DFT-PBEsol run on α-cristobalite SiO2(101) with 4.9 single silanols per nm², band of the Ge-O stretch of OH bonded to Ge (mixed with the motion of the slab's own bonds; the lower in wavenumber of 2 such; one mode per cell) at the reacting site after the step Ge-O-H* + Hf(NMe2)4 → Ge-O-Hf(NMe2)3* + HNMe2 (earlier: GeCl4 binds at O-H and loses Cl as HCl, then H2O replaces the grafted group's Cl with OH, releasing HCl (three times)), 1.6 nm² cell (remark: not checked against measurements; the product may have lower forms; less sure, as it couples to atoms that were held; rough, from few k-points) finished: per-cell infrared absorption intensity summed over x and y in the surface plane = 86 km/mol
DFT-PBEsol run on silicon (111) surface terminated with one OH group per outermost atom, band of the umbrella of CH3 bonded to Si (3 modes per cell) at the reacting site after the step O-H* + SiMe3(NMe2) → O-SiMe3* + HNMe2, A_cell = 1.2 nm² (remark: not checked against measurements; an idealized termination; the product may have lower forms; rough, from few k-points) finished: per-cell infrared absorption intensity summed over x and y in the surface plane = 85 km/mol